Simulation summary

atomic H adsorbate on the NiAl(100) surface with Al termination by rev-vdW-DF2 (remark: this method missed its lab check) → formation energy (against H2(g)) -0.52 eV
Hf₀.₅Zr₀.₅O₂ in the tetragonal P42/nmc phase, ε_xx = ε_yy = +2% referred to the polar phase's (101) plane, this phase's own lowest-energy orientation, one SQS realization, Hf₁₆Zr₁₆O₆₄ by HSE06 on r2SCAN+rVV10 geometries (remark: not checked against measurements; the tetragonal cell is distorted, and is tetragonal only on average) → theoretical band gap 5.96 eV
Si₃H₈* → SiH₃SiH₂SiH₂* + H* on Si-terminated C54-TiSi₂(111) with preadsorbed CH₃CH(CH₃)O at 4.4 nm⁻², in-plane cell area 1.36 nm² by harmonic transition-state theory on RPBE//rev-vdW-DF2 (remark: the surface itself rearranges; the layer rearranges into a higher form than its reference, and a lower one may exist; the layer has a lower arrangement that the search missed; the saddle has no imaginary mode on a rigid slab; counts from the reactant's rearranged layer; the top may be too high, as its layer is in a higher form than the reactant's; the search may have missed a lower arrangement of the layer; the barrier may be too low, as DFT didn't follow the whole path) → log10 of the backward rate constant in s⁻¹ (300 °C, per site at unit coverages) -3.0
AlH(CH3)2 adsorbed on Al/Ir-terminated IrAl(110) precovered with 2.9 PF3 per nm², 1.02 nm² cell by optB88-vdW//rev-vdW-DF2 (remark: the same calculation in rev-vdW-DF2 missed its lab check on clean surfaces; a bond is so stretched that an adsorbate may be little more than its pieces) → adsorption energy (negative if bound) -2.63 eV